First-principles data

According to r2SCAN+U, BaSn$_2$VF$_8$ (P$\bar{1}$, No. 2) has an elastic tensor component C$_{45}$ of 1.0 GPa, an elastic tensor component C$_{46}$ of 0.3 GPa and an elastic tensor component C$_{56}$ of 1.0 GPa.